Computed values

At the MACE-MPA-0 (machine-learned potential) level, Co₂Cu₅Al in R3̄m (remark: without LO-TO splitting) shows an ω_max(Γ) of 314 cm-1. At the PET-OMat-S (machine-learned potential) level, Zr₂MnIn in P4/mmm (remark: without LO-TO splitting) shows an ω_max(Γ) of 223 cm-1. According to GGA-PBEsol, Fe₂Ru₅Si in Pbam (remark: not the ground state; without LO-TO splitting) has an ω_max(Γ) of 411 cm-1. At the SevenNet-l3i5 (machine-learned potential) level, Mo₃Al₄ in I4/mmm (remark: without LO-TO splitting) shows an ω_max(Γ) of 331 cm-1. At the GGA-PBEsol level, Hf₂MnAu₉ in P4/mmm (remark: without LO-TO splitting) shows an ω_max(Γ) of 154 cm-1. At the GGA-PBEsol level, ZrPd₂Cu in I4/mmm (remark: without LO-TO splitting) shows an ω_max(Γ) of 203 cm-1. According to EAM (force field), CoCu₃Al₃ in R3m (remark: doubtful: it relaxed to a cell whose proportions differ from the given one's by over 8%; without LO-TO splitting) has an ω_max(Γ) of 290 cm-1. At the GGA-PBEsol level, K₂TeO₄ in I4/mmm (remark: without LO-TO splitting) shows an ω_max(Γ) of 712 cm-1.